gas-phase reaction SiCp(OMe)3 → Si(OMe)3 + Cp / PBE0-D3(BJ) / shortest Si-C bond to the ligand that leaves, measured in the reactant before dissociation: 1.884 Å / longest silicon-carbon distance to the departing ligand in the reactant: 3.571 Å / cumulative Wiberg-Mayer bond order of the leaving ligand to the remaining fragment: 0.82 / relaxed bond force constant k_relaxed for the bond that dissociates: 254 N/m / net Bader charge on the leaving group in the reactant: -0.70 e / bond snapping energy (electronic, unrelaxed fragments): 396 kJ mol⁻¹